Simulation summary

OFR2 run on RhRu2 (P-3m1) finished: average DOS within approximately ±0.2 eV of the Fermi level = 1.002 states/eV per atom